Task: estimate the r2SCAN result for Na2MnSe3 [C2/m, No. 12].
Answer: largest spin moment within a sphere 3.31 μB

Q: What does r2SCAN give for Sr10(AsO4)6S [P-3, No. 147]?
A: The formation energy is -2.5 eV/atom.